When a ScSbSe(110) slab (P4/nmm) (thickness t = 10.7 Å) is calculated with HISS, the electronic DOS in a window of about ±0.2 eV centered on the Fermi energy is 0.343 states/eV per atom.